DFT results

Compound; Method; Shortest distance across [Å]; Interface dipole [eV]
Cu(111)/TlAgTe(001) stack; r2SCAN+rVV10; 2.53; 0.373
Ta2GaC(0001)/Ag2BaS2(10-11) stack; r2SCAN+rVV10; 2.47; 2.19
Hf3Te2(001)/TiPtGe(100) stack; r2SCAN+rVV10; 2.64; -0.428
Cu2SnTe3(010)/Pr2O2Te(103) stack; r2SCAN+rVV10; 1.97; 0.933
ErMg(110)/MgSc2S4(110) stack; r2SCAN+rVV10; 2.49; -0.0670
Fm-3m Ag(100) on I4/mcm TlInTe2(100); r2SCAN+rVV10; 2.79; -0.369
ZrSi2(010)/Ba2ZnO3(001) stack; r2SCAN+rVV10; 1.99; 1.60
Pm-3m SmRh(111) on R-3m YOF(0001); r2SCAN+rVV10; 2.30; 0.942